{"compound": "Rb2NbF4", "space_group": "I4/mmm, No. 139", "system": "on the lattice of Cs2NbF4", "method": "PBEsol", "D(E) averaged from about 0.2 eV below to about 0.2 eV above E_F [states/eV per atom]": 0.852}
{"compound": "MgAg4Zn2Ga", "space_group": "P4/mmm, No. 123", "method": "r2SCAN", "D(E) averaged from about 0.2 eV below to about 0.2 eV above E_F [states/eV per atom]": 0.233}
{"compound": "Sc2SbS", "space_group": "R-3m, No. 166", "method": "SOGGA", "D(E) averaged from about 0.2 eV below to about 0.2 eV above E_F [states/eV per atom]": 0.474, "Fermi-surface average of v_F [10⁵ m/s]": 4.786, "polarization-averaged intraband plasma energy [eV]": 3.917, "basal-plane Drude plasma energy ħω_p [eV]": 4.436, "Drude plasma energy ħω_p along the c axis [eV]": 2.584, "directionally averaged resistivity–mean free path product [10⁻¹⁶ Ω m²]": 16.18}
{"compound": "V5Fe", "space_group": "P4/mmm, No. 123", "system": "on the lattice of Ta5Fe", "method": "r2SCAN", "remark": "doubtful", "D(E) averaged from about 0.2 eV below to about 0.2 eV above E_F [states/eV per atom]": 0.954, "degree of spin polarisation around E_F [%]": -10.93, "highest spin moment of any atom [Bohr magnetons]": 3.004}
{"compound": "InGeGaTe3", "space_group": "I4mm, No. 107", "method": "r²SCAN+SOC", "remark": "doubtful: the average over energy may be far from the value at the Fermi level itself, and can even change the other way", "D(E) averaged from about 0.2 eV below to about 0.2 eV above E_F [states/eV per atom]": 0.339}
{"compound": "NbTi2RuN4", "space_group": "P3m1, No. 156", "system": "on the lattice of NbMo2RuN4", "method": "AM05", "D(E) averaged from about 0.2 eV below to about 0.2 eV above E_F [states/eV per atom]": 0.711}
{"compound": "Cu2SnTe3", "space_group": "Imm2, No. 44", "system": "+3% biaxial strain in the (010) plane, other dimensions held", "method": "PBEsol", "D(E) averaged from about 0.2 eV below to about 0.2 eV above E_F [states/eV per atom]": 0.189, "energy difference ΔE with respect to the unstrained lattice [meV/atom]": 18.43, "direction-averaged in-plane stress σ_ip (positive for tension) [GPa]": 3.258}
{"compound": "TiNb2B4", "space_group": "Immm", "method": "LAK", "D(E) averaged from about 0.2 eV below to about 0.2 eV above E_F [states/eV per atom]": 0.184}
{"compound": "ZrGaTl2", "space_group": "I4/mmm, No. 139", "method": "PBEsol", "D(E) averaged from about 0.2 eV below to about 0.2 eV above E_F [states/eV per atom]": 0.329, "Fermi-surface average of v_F [10⁵ m/s]": 7.086, "G_VRH [GPa]": 45.69, "Hill-averaged Young's modulus [GPa]": 116.2, "elastic tensor component C11 [GPa]": 131.6, "elastic tensor component C12 [GPa]": 87.66}
{"compound": "SrPdCuGe2", "space_group": "I-4m2, No. 119", "system": "at 12 GPa", "method": "r2SCAN", "D(E) averaged from about 0.2 eV below to about 0.2 eV above E_F [states/eV per atom]": 0.422}
{"compound": "WOF3", "space_group": "Cmcm, No. 63", "system": "+0.8% biaxial strain in the (100) plane", "method": "MGGAC", "D(E) averaged from about 0.2 eV below to about 0.2 eV above E_F [states/eV per atom]": 0.717}
{"compound": "LiCu6Ge", "space_group": "P-6m2, No. 187", "method": "r²SCAN-L", "D(E) averaged from about 0.2 eV below to about 0.2 eV above E_F [states/eV per atom]": 0.276}
{"compound": "BaPdZnGa", "space_group": "R3m, No. 160", "method": "SCAN+rVV10", "D(E) averaged from about 0.2 eV below to about 0.2 eV above E_F [states/eV per atom]": 0.462, "Fermi-surface average of v_F [10⁵ m/s]": 6.104}
{"compound": "LuRu", "space_group": "Pm-3m, No. 221", "method": "rev-vdW-DF2", "D(E) averaged from about 0.2 eV below to about 0.2 eV above E_F [states/eV per atom]": 1.058, "Fermi-surface average of v_F [10⁵ m/s]": 4.810}
{"compound": "PtCu3", "space_group": "Pm-3m, No. 221", "system": "-1.2% biaxial strain in the (001) plane", "method": "r2SCAN", "D(E) averaged from about 0.2 eV below to about 0.2 eV above E_F [states/eV per atom]": 0.432, "energy difference ΔE with respect to the unstrained lattice [meV/atom]": 1.843, "direction-averaged in-plane stress σ_ip (positive for tension) [GPa]": -2.181}
{"compound": "ScZrSi4", "space_group": "F-43m", "method": "HSE06", "D(E) averaged from about 0.2 eV below to about 0.2 eV above E_F [states/eV per atom]": 0.624}
{"compound": "MgScIrCu", "space_group": "F-43m, No. 216", "method": "LDA (VWN)", "D(E) averaged from about 0.2 eV below to about 0.2 eV above E_F [states/eV per atom]": 0.558, "Fermi-surface average of v_F [10⁵ m/s]": 4.869}
{"compound": "TiAu2", "space_group": "I4/mmm, No. 139", "system": "+2.4% biaxial strain in the (100) plane", "method": "LDA (VWN)", "D(E) averaged from about 0.2 eV below to about 0.2 eV above E_F [states/eV per atom]": 0.746, "Fermi-surface average of v_F [10⁵ m/s]": 2.064, "degree of spin polarisation around E_F [%]": 10.62, "highest spin moment of any atom [Bohr magnetons]": 0.186}
{"compound": "EuZn2GaSi", "space_group": "I4mm, No. 107", "method": "LDA (VWN)", "D(E) averaged from about 0.2 eV below to about 0.2 eV above E_F [states/eV per atom]": 0.654, "degree of spin polarisation around E_F [%]": 68.29, "highest spin moment of any atom [Bohr magnetons]": 6.650}
{"compound": "Hf2CAs", "space_group": "R3m, No. 160", "method": "mBEEF", "D(E) averaged from about 0.2 eV below to about 0.2 eV above E_F [states/eV per atom]": 0.555, "Fermi-surface average of v_F [10⁵ m/s]": 4.162}
{"compound": "V2RhSi2", "space_group": "P4/mbm", "system": "on the lattice of Ti2RhSi2", "method": "r2SCAN", "D(E) averaged from about 0.2 eV below to about 0.2 eV above E_F [states/eV per atom]": 0.598, "degree of spin polarisation around E_F [%]": 31.23, "highest spin moment of any atom [Bohr magnetons]": 1.417}
{"compound": "Y4AgCd", "space_group": "P4/mmm, No. 123", "system": "on the lattice of Y4AgIn", "method": "LDA", "D(E) averaged from about 0.2 eV below to about 0.2 eV above E_F [states/eV per atom]": 1.585}
{"compound": "VSiSb", "space_group": "P4/nmm, No. 129", "method": "SCAN", "D(E) averaged from about 0.2 eV below to about 0.2 eV above E_F [states/eV per atom]": 0.199}
{"compound": "TaRu2Si", "space_group": "P4/mmm, No. 123", "system": "on the lattice of WRu2Si", "method": "SCAN+rVV10", "D(E) averaged from about 0.2 eV below to about 0.2 eV above E_F [states/eV per atom]": 0.636, "Fermi-surface average of v_F [10⁵ m/s]": 5.138}